Q: What does DD-r²SCAN give for the V_O–F_O pair in m-hafnium oxide (O sites: CN = 4 to Hf, d_avg = 2.20 Å, and CN = 3 to Hf, d_avg = 2.08 Å, M = 1 μB (q = 0), 0 μB (q = -1)) (remark: the host also self-traps holes; such values missed their lab check)?
A: The FWHM at 0 K of the luminescence from hole capture by a centre of charge -1 is 0.46 eV.